First-principles data

[an optimally tuned hybrid with spin-orbit coupling] Cd2SnO4 (cadmium stannate) (Pbam, #55), on the r2SCAN structure: computed electronic band gap = 2.38 eV
[r2SCAN0] beta-gallium(III) selenide (Cc, #9), on the r2SCAN structure: computed electronic band gap = 3.03 eV; vs measured: band gap 2.04 eV (β, 77 K, indirect, electroabsorption)
[rVV10] Hg7InS6Cl5 (P-1, #2): computed electronic band gap = 1.24 eV; vs measured: Hg7InS6Cl5 (triclinic): band gap 2.54 eV
[HSE06+D3] ZrO2 (P42/nmc): computed electronic band gap = 5.75 eV; vs measured: band gap 5.8 eV (tetragonal)
[HSE06+D3] Tm2ZnS4 (Pnma) (remark: 4f levels left out): computed electronic band gap = 3.29 eV; vs measured: band gap 3.6 eV (olivine type)
[optB88-vdW] quartz-type gallium arsenate: computed electronic band gap = 3.16 eV
[G0W0@r2SCAN, plus r2SCAN's shift by spin-orbit coupling] CsBi3Se5 (Pnma, #62), on the r2SCAN+rVV10 structure: computed electronic band gap = 1.08 eV
[hybrid DFT (HSE06)] Dy4GaSbS9 (Aea2), on the r2SCAN structure (remark: 4f levels left out): computed electronic band gap = 3.13 eV; vs measured: band gap 2.58 eV (orthorhombic)
[HSE06+D3] rhombohedral boron carbide: computed electronic band gap = 2.51 eV; vs measured: band gap 2.09 eV (optical measurements)
[DFT (PBE)] Ga2SnGeS6 (Fdd2, #43): computed electronic band gap = 1.04 eV
[G0W0@PBE] Rb3Ta2AsS11 (Cc, #9), on the r2SCAN+rVV10 structure: computed electronic band gap = 3.11 eV; vs measured: optical gap 2.21 eV (powder, electronic absorption spectroscopy)
[hybrid DFT (HSE06)] pseudo-hollandite TlCr5Se8, on the r2SCAN structure: computed electronic band gap = 0.91 eV